Calculated properties

With HSE06, we obtain for Al₅Ni₄Rh [P4/mmm] a N(E) within ~0.2 eV of EF of 0.286 states/eV per atom.